Simulation summary

| compound | system | functional | La(center)–Cl(ligand) distance [Å] | distance between La and O [Å] | Cl–La–Cl angle [deg] | smallest Cl–La–O bond angle [deg] | max. bond angle Cl-La-O [deg] |
|---|---|---|---|---|---|---|---|
| gaseous LaCl2(OEt)⁺ | doublet, cation of: dichloro(ethoxo)lanthanum | ωB97X-D3(BJ) | 2.525 | 2.450 | 111 | 95 | 96 |